Simulation summary

r2SCAN+rVV10 run on BuPO3H2 adsorbed on amorphous SiO2 with 4.1 Si-CH3 per nm², molecular adsorption, coverage 0.69 nm⁻² (remark: one small patch, and a learned potential made the glass) finished: shortest O-H···O hydrogen bond length, from the adsorbate's H to the acceptor = 1.90 Å, largest change in P-O bond length on adsorption = -0.015 Å, largest change in O-H bond length on adsorption = 0.013 Å